First-principles data

## H interstitial (H_i) near the interface, m-HfO2(001) on a-SiO2, 0.5 Å into the amorphous SiO2 from interface 1, bonded to 1 O at charge +1, bonded to 2 Hf at charge -1, Fermi level at the VBM of monoclinic HfO2, against H2 molecules
hybrid DFT (HSE06) results
remark: one site in one model; its depth differs with its charge; not checked against measurements
formation energy (charge -1): 4.81 eV

## AlCl3I adsorbed on Al-terminated γ-TiAl(110)
RPBE//rev-vdW-DF2 results
remark: the same calculation in rev-vdW-DF2 missed its lab check; some starts fell apart, so it may be short-lived
formation energy (against Al(s), HCl(g), HI(g) and H2(g)): -4.77 eV

## cyclo[CH2CHCHCHCHCH] adsorbed on Si-terminated C54-TiSi2(111)
optB88-vdW//rev-vdW-DF2 results
remark: the same calculation in rev-vdW-DF2 missed its lab check
formation energy (against CH4(g) and H2(g)): 6.07 eV

## CH3CH2C adsorbed on Ni/Si-terminated NiSi(111)
optB88-vdW//rev-vdW-DF2 results
remark: the same calculation in rev-vdW-DF2 missed its lab check
formation energy (against CH4(g) and H2(g)): 2.07 eV

## cyclic C(CH2CH3)(O)CHCHCHCH adsorbed on the Ru(0001) surface
r2SCAN+rVV10//rev-vdW-DF2 results
remark: the same calculation in rev-vdW-DF2 missed its lab check
formation energy (against CH4(g), H2O(g) and H2(g)): 6.01 eV

## N_O defect in a-In-Ga-Zn-O with a cation ratio of In:Ga:Zn = 1:4:1, at an O site originally bonded to Ga at 1.81 Å, Ga at 1.93 Å, Ga at 1.94 Å, Fermi level at the conduction band minimum, against ½N2 and ½O2
DD-PBE0 results
remark: a learned potential made the glass; not checked against measurements, and a related check on crystals missed; a single hole may be bound too weakly; one site in one model
formation energy (charge 0): 4.69 eV

## interstitial H atom in the vicinity of the a-Al2O3/a-InGaZn4O7 interface, 0.8 Å into the amorphous Al2O3 from interface 1, bonded to 1 O at charge +1, bonded to 1 Ga at charge -1, Fermi level at the VBM of amorphous InGaZn4O7, against H2 molecules
HISS results
remark: one site in one model; not checked against measurements
formation energy (charge +1): -3.28 eV

## CH3CHC(O)CHCHCHCH adsorbed on Ni(111)
optB88-vdW//rev-vdW-DF2 results
remark: the same calculation in rev-vdW-DF2 missed its lab check; close to its periodic image, so may depend on the cell's size
formation energy (against CH4(g), H2O(g) and H2(g)): 6.28 eV

## N on O's site in amorphous In-Ga-Zn oxide (In:Ga:Zn = 1:2:1), at an O site originally bonded to Zn at 1.87 Å, Zn at 1.91 Å, In at 1.99 Å, Fermi level at the conduction band minimum, against ½N2 and ½O2
DD-PBE0 results
remark: a learned potential made the glass; not checked against measurements, and a related check on crystals missed; a single hole may be bound too weakly; one site in one model; includes a lasting rearrangement of the glass
formation energy (charge 0): 4.25 eV

## C_i near the SiO2/4H-SiC interface on the polar c-plane faces, 0.5 Å into the 4H-SiC from interface 1, the Si face, (0001), of 4H-SiC against SiO2, bonded to 2 C + 1 Si at charge +2, bonded to 1 C + 3 Si at charge -2, Fermi level at the VBM of 4H-SiC, against graphite
hybrid DFT (HSE06) results
remark: one site in one model; a lower state of another sort isn't counted; not checked against measurements
formation energy (charge -1): 7.56 eV

## N vacancy in the near-interface region of Si3N4 on polar-face Al0.25Ga0.75N, 1.8 Å into the amorphous Si3N4 from interface 2, the N face, (000-1), of Al0.25Ga0.75N against Si3N4, at a site bonded to 3 Si, Fermi level at the VBM of Al0.25Ga0.75N, against N2 molecules
HISS results
remark: one site in one model; the carrier is trapped on other atoms nearby; not checked against measurements
formation energy (charge 0): 3.79 eV

## Hf(N(CH3)2)3 adsorbed on Hf/N-terminated HfN(100)
r2SCAN+rVV10//rev-vdW-DF2 results
remark: the same calculation in rev-vdW-DF2 missed its lab check; the program warned about an electronic state
formation energy (against Hf(s), CH4(g), NH3(g) and H2(g)): 1.89 eV

## adsorbed CH2C(CH2)NH2 on Cu(111)
rev-vdW-DF2 results
remark: this method missed its lab check
formation energy (against CH4(g), NH3(g) and H2(g)): 2.97 eV

## adsorbed CH3C(O)CHC(CH2)O on Rh(211)
r2SCAN+rVV10//rev-vdW-DF2 results
remark: the same calculation in rev-vdW-DF2 missed its lab check; the slab's lower magnetic state isn't used
formation energy (against CH4(g), H2O(g) and H2(g)): 4.30 eV

## interstitial F in amorphous In-Ga-Zn oxide (In:Ga:Zn = 2:3:1), at a site where it rests at charge -1 as a fluoride ion, with F bonded to Ga at 1.90 Å, In at 2.32 Å, In at 2.39 Å, Fermi level at the conduction band minimum, against ½F2
DFT (r2SCAN) results
remark: a learned potential made the glass; not checked against measurements; one site in one model
formation energy (charge -1): -2.76 eV

## interstitial O2 molecule in InGaZnO4 (amorphous, 3 K/ps cooling), at a site beside a void where it rests at charge 0 as a triplet O2 molecule, with O bonded to Zn at 2.43 Å, and O bonded to no metal, Fermi level at the conduction band minimum, against O2 gas
HISS results
remark: a learned potential made the glass; not checked against measurements, and a related check on crystals missed; without dispersion; one site in one model; includes a lasting rearrangement of the glass
formation energy (charge 0): 0.93 eV

## atomic Ir adsorbed on Ir(211) precovered with 7.3 CO per nm², 1.09 nm² cell
optB88-vdW//rev-vdW-DF2 results
remark: the same calculation in rev-vdW-DF2 missed its lab check on clean surfaces; the layer has a lower arrangement that the search missed
formation energy (against Ir(s)): 0.76 eV
change in adsorption energy from the clean surface (positive if weaker): 0.27 eV

## adsorbed SiClF on Si-terminated CoSi2(111)
RPBE//rev-vdW-DF2 results
remark: the same calculation in rev-vdW-DF2 missed its lab check
formation energy (against HF(g), SiH4(g), HCl(g) and H2(g)): -2.08 eV

## CH2CH2I adsorbed on Mo(110)
RPBE//rev-vdW-DF2 results
remark: the same calculation in rev-vdW-DF2 missed its lab check; some starts fell apart, so it may be short-lived
formation energy (against CH4(g), HI(g) and H2(g)): 1.88 eV

## adsorbed AlClI3 on Al-terminated Al3Ta(110)
RPBE//rev-vdW-DF2 results
remark: the same calculation in rev-vdW-DF2 missed its lab check; a bond is so stretched that an adsorbate may be little more than its pieces
formation energy (against Al(s), HCl(g), HI(g) and H2(g)): -4.82 eV

## COH adsorbed on Si/Ti-terminated Ti5Si3(0001)
rev-vdW-DF2 results
remark: this method missed its lab check; the program warned about an electronic state
formation energy (against CH4(g), H2O(g) and H2(g)): 0.85 eV

## Ni(CH2CHCH2)(CH2CHCH) on Al/Ni-terminated NiAl(110)
r2SCAN+rVV10//rev-vdW-DF2 results
remark: the same calculation in rev-vdW-DF2 missed its lab check
formation energy (against Ni(s), CH4(g) and H2(g)): 6.73 eV

## adsorbed SiFN(CH3)2 on Si-terminated NbSi2(10-12)
rev-vdW-DF2 results
remark: this method missed its lab check
formation energy (against CH4(g), NH3(g), SiH4(g), HF(g) and H2(g)): -0.99 eV

## one H atom captured in an O vacancy in a-InGaZnO_x (In:Ga:Zn = 4:1:1), mean over sites, Fermi level at the conduction band minimum, against ½O2 and ½H2
HISS results
remark: a learned potential made the glass; not checked against measurements
formation energy (charge +1): 3.56 eV